Calculated properties

BiGaO3 [Pc] by DFT (r2SCAN) → density 8.32 g/cm³, energy above competing phases 28 meV/atom, cohesive energy 4.40 eV/atom
ordered NiGa<sub>0.5</sub>Al<sub>0.5</sub> [Fm-3m] by DFT (r2SCAN) → density 7.53 g/cm³, energy above competing phases 18 meV/atom, cohesive energy 4.46 eV/atom, states at Fermi level 0.41 per eV per atom
Li<sub>2</sub>Si<sub>2</sub>O<sub>5</sub> (LS2) [Pbcn] by DFT (r2SCAN) → density 2.51 g/cm³, energy above competing phases 2 meV/atom, cohesive energy 5.80 eV/atom; vs measured: Li2Si2O5 (amorphous): density = 2.347 g/cm³
OsTh<sub>4</sub>CSb<sub>2</sub> [P-3m1] by DFT (r2SCAN) → density 10.48 g/cm³, energy above competing phases 109 meV/atom, cohesive energy 6.23 eV/atom, states at Fermi level 0.46 per eV per atom
Hf4C3F2 [P-3m1] by DFT (r2SCAN) → density 10.96 g/cm³, cohesive energy 7.38 eV/atom, states at Fermi level 0.148 per eV per atom
W<sub>4</sub>Sc<sub>3</sub>CoY<sub>4</sub>O<sub>24</sub> [P1] by r2SCAN+rVV10 → density 6.44 g/cm³, energy above competing phases 43 meV/atom, cohesive energy 6.90 eV/atom
Zn<sub>7</sub>Mo [Fm-3m] by DFT (r2SCAN) → density 8.02 g/cm³, energy above competing phases 24 meV/atom, cohesive energy 1.99 eV/atom, states at Fermi level 0.27 per eV per atom
MgPtGe [F-43m] by DFT (PBEsol) → density 8.85 g/cm³, energy above competing phases 80 meV/atom, states at Fermi level 0.448 per eV per atom